Computed values

formula  functional  remark  result
isolated In adatom at the A-type step (square microfacet) of Pd(111)  transition-state theory on r2SCAN+rVV10 with PBEsol's prefactor  this method missed its lab check on barriers; the slab's magnetism may be an artefact; only a scale, as the barrier is under 3 kT  terrace diffusion hop rate per path at 100 °C 8.1e+10 s⁻¹; terrace diffusion hop rate per path at 250 °C 1.8e+11 s⁻¹; terrace diffusion hop rate per path at 400 °C 2.9e+11 s⁻¹
a single Ir adatom at a close-packed step of W(110)  transition-state theory on r2SCAN+rVV10  this method missed its lab check on barriers; the slab's magnetism may be an artefact  terrace diffusion hop rate per path at 25 °C 8.5e-06 s⁻¹; terrace diffusion hop rate per path at 100 °C 0.023 s⁻¹; terrace diffusion hop rate per path at 250 °C 180 s⁻¹
isolated Hf adatom at the A-type step (square microfacet) of Re(0001)  transition-state theory on r2SCAN+rVV10  this method missed its lab check on barriers; only a scale, as the barrier is under 3 kT  terrace diffusion hop rate per path at 250 °C 7.9e+10 s⁻¹; terrace diffusion hop rate per path at 400 °C 1.5e+11 s⁻¹
one adsorbed Al atom at a B-type step (triangular microfacet) of Al(111) with an alternating Al–Ag step edge  transition-state theory on r2SCAN+rVV10  this method missed its lab check on barriers; the adatom is metastable, as it's lower once it enters or rearranges the surface; the added element's arrangement is assumed; only a scale, as the barrier is under 3 kT  terrace diffusion hop rate per path at 25 °C 1.5e+12 s⁻¹; terrace diffusion hop rate per path at 100 °C 1.6e+12 s⁻¹; terrace diffusion hop rate per path at 250 °C 1.7e+12 s⁻¹; terrace diffusion hop rate per path at 400 °C 1.8e+12 s⁻¹
isolated Ag adatom at the A-type step (square microfacet) of Zr(0001)  transition-state theory on RPBE with PBEsol's prefactor  the same calculation in r2SCAN+rVV10 missed its lab check on barriers; the slab's magnetism may be an artefact; only a scale, as the barrier is under 3 kT  terrace diffusion hop rate per path at 100 °C 9.6e+10 s⁻¹; terrace diffusion hop rate per path at 250 °C 2.1e+11 s⁻¹; terrace diffusion hop rate per path at 400 °C 3.1e+11 s⁻¹
lone Zn adatom at a step of Rh(100) whose edge runs along a close-packed row  transition-state theory on RPBE with PBEsol's prefactor  the same calculation in r2SCAN+rVV10 missed its lab check on barriers  terrace diffusion hop rate per path at 25 °C 7100 s⁻¹; terrace diffusion hop rate per path at 100 °C 410000 s⁻¹; terrace diffusion hop rate per path at 250 °C 4.2e+07 s⁻¹; terrace diffusion hop rate per path at 400 °C 5.4e+08 s⁻¹
isolated Pd adatom at the A-type step (square microfacet) of Ti(0001)  transition-state theory on PBEsol  the same calculation in r2SCAN+rVV10 missed its lab check on barriers  terrace diffusion hop rate per path at 25 °C 2.5e+08 s⁻¹; terrace diffusion hop rate per path at 100 °C 1.5e+09 s⁻¹; terrace diffusion hop rate per path at 250 °C 1.2e+10 s⁻¹; terrace diffusion hop rate per path at 400 °C 3.9e+10 s⁻¹
isolated Ag(ads) at step B (triangular microfacet) of Ru(0001)  transition-state theory on RPBE with PBEsol's prefactor  the same calculation in r2SCAN+rVV10 missed its lab check on barriers; only a scale, as the barrier is under 3 kT  terrace diffusion hop rate per path at 25 °C 1.2e+11 s⁻¹; terrace diffusion hop rate per path at 100 °C 1.9e+11 s⁻¹; terrace diffusion hop rate per path at 250 °C 3.2e+11 s⁻¹; terrace diffusion hop rate per path at 400 °C 4.3e+11 s⁻¹
a single Nb adatom at a close-packed step of Ir(100)  transition-state theory on RPBE with r2SCAN+rVV10's prefactor  the same calculation in r2SCAN+rVV10 missed its lab check on barriers  terrace diffusion hop rate per path at 25 °C 3.2e-08 s⁻¹; terrace diffusion hop rate per path at 100 °C 0.00033 s⁻¹; terrace diffusion hop rate per path at 250 °C 12 s⁻¹; terrace diffusion hop rate per path at 400 °C 4100 s⁻¹
lone Ir adatom at a step of Pt(100) whose edge runs along a close-packed row  transition-state theory on r2SCAN+rVV10  this method missed its lab check on barriers; the adatom is metastable, as it's lower once it enters or rearranges the surface; functionals disagree on its spin  terrace diffusion hop rate per path at 25 °C 2.4e-12 s⁻¹; terrace diffusion hop rate per path at 100 °C 1.6e-07 s⁻¹; terrace diffusion hop rate per path at 250 °C 0.050 s⁻¹; terrace diffusion hop rate per path at 400 °C 56 s⁻¹
lone Zn adatom at a step of V(110) whose edge runs along a close-packed row  transition-state theory on r2SCAN+rVV10 with PBEsol's prefactor  this method missed its lab check on barriers; the program warned about an electronic state  terrace diffusion hop rate per path at 25 °C 1.2e+09 s⁻¹; terrace diffusion hop rate per path at 100 °C 5e+09 s⁻¹; terrace diffusion hop rate per path at 250 °C 2.5e+10 s⁻¹; terrace diffusion hop rate per path at 400 °C 6.1e+10 s⁻¹
single Bi adatom at a close-packed step of fcc Co(100)  transition-state theory on r2SCAN+rVV10 with RPBE's prefactor  this method missed its lab check on barriers  terrace diffusion hop rate per path at 25 °C 2400 s⁻¹; terrace diffusion hop rate per path at 100 °C 140000 s⁻¹; terrace diffusion hop rate per path at 250 °C 1.4e+07 s⁻¹; terrace diffusion hop rate per path at 400 °C 1.8e+08 s⁻¹
isolated Fe(ads) at step B (triangular microfacet) of Hf(0001)  transition-state theory on RPBE with PBEsol's prefactor  the same calculation in r2SCAN+rVV10 missed its lab check on barriers; the adatom is metastable, as it's lower once it enters or rearranges the surface; functionals disagree on its spin; only a scale, as the barrier is under 3 kT  terrace diffusion hop rate per path at 250 °C 7.1e+11 s⁻¹; terrace diffusion hop rate per path at 400 °C 1.2e+12 s⁻¹
isolated Rh adatom at the A-type step (square microfacet) of Au(111)  transition-state theory on RPBE with r2SCAN+rVV10's prefactor  the same calculation in r2SCAN+rVV10 missed its lab check on barriers; the adatom is metastable, as it's lower once it enters or rearranges the surface; only a scale, as the barrier is under 3 kT  terrace diffusion hop rate per path at 400 °C 9.4e+10 s⁻¹
isolated Pt adatom at the A-type step (square microfacet) of Ag(111)  transition-state theory on PBEsol with r2SCAN+rVV10's prefactor  the same calculation in r2SCAN+rVV10 missed its lab check on barriers; the adatom is metastable, as it's lower once it enters or rearranges the surface  terrace diffusion hop rate per path at 25 °C 4.9e+10 s⁻¹
isolated Mn adatom at the A-type step (square microfacet) of Cu(111)  transition-state theory on r2SCAN+rVV10  this method missed its lab check on barriers; only a scale, as the barrier is under 3 kT  terrace diffusion hop rate per path at 25 °C 4.4e+11 s⁻¹; terrace diffusion hop rate per path at 100 °C 5.7e+11 s⁻¹; terrace diffusion hop rate per path at 250 °C 7.6e+11 s⁻¹; terrace diffusion hop rate per path at 400 °C 8.9e+11 s⁻¹
lone Mg adatom at a step of Ta(110) whose edge runs along a close-packed row  transition-state theory on RPBE with PBEsol's prefactor  the same calculation in r2SCAN+rVV10 missed its lab check on barriers; only a scale, as the barrier is under 3 kT  terrace diffusion hop rate per path at 250 °C 1.4e+11 s⁻¹; terrace diffusion hop rate per path at 400 °C 2.5e+11 s⁻¹
isolated In adatom at the A-type step (square microfacet) of Os(0001)  transition-state theory on PBEsol with r2SCAN+rVV10's prefactor  the same calculation in r2SCAN+rVV10 missed its lab check on barriers; only a scale, as the barrier is under 3 kT  terrace diffusion hop rate per path at 25 °C 1.1e+11 s⁻¹; terrace diffusion hop rate per path at 100 °C 1.7e+11 s⁻¹; terrace diffusion hop rate per path at 250 °C 2.9e+11 s⁻¹; terrace diffusion hop rate per path at 400 °C 3.9e+11 s⁻¹
one adsorbed Zn atom at a B-type step (triangular, {111}-like step face) on Zn(0001)  transition-state theory on PBEsol with r2SCAN+rVV10's prefactor  the same calculation in r2SCAN+rVV10 missed its lab check on barriers; only a scale, as the barrier is under 3 kT  terrace diffusion hop rate per path at 25 °C 2.4e+11 s⁻¹; terrace diffusion hop rate per path at 100 °C 3e+11 s⁻¹; terrace diffusion hop rate per path at 250 °C 3.8e+11 s⁻¹; terrace diffusion hop rate per path at 400 °C 4.4e+11 s⁻¹